DFT results

* SnAlNb$_6$ (space group Pm-3): LDA calculated band-gap energy 0.00 eV
* ordered HgS$_{0.25}$Te$_{0.75}$ (space group P3m1): PBEsol formation energy from the elements -0.12 eV per atom
* AlAu (space group P-6m2): N12 minimum optical phonon frequency ω$_{min}$ at the Γ point (imaginary modes negative) 211.1 cm^-1
* BiIn$_4$Cu$_2$SbTe$_4$ (space group C222): PBEsol formation energy from the elements -0.13 eV per atom
* Cs2AlCl5 (space group I4mm): PBEsol minimum optical phonon frequency ω$_{min}$ at the Γ point (imaginary modes negative) 36.83 cm^-1, ⟨ε$_∞$⟩ 2.576, n$_{avg}$ (long-wavelength limit, mean over directions) 1.605, Δn (n$_e$ − n$_o$) -0.026
* BiCuK$_2$ (space group Cmcm): PET-MAD-S 1.6 (machine-learned potential) volume 34.3 A^3/atom
* PdCo$_5$ (space group P-3m1), 5 GPa: LDA average DOS within approximately ±0.2 eV of the Fermi level 1.138 states/eV per atom, spin polarisation near the Fermi level -69.40 %, maximum site-projected spin moment 1.680 μ_B
* CsGeTeS$_2$ (space group P1): MACE-MPA-0 (machine-learned potential) volume 37.9 A^3/atom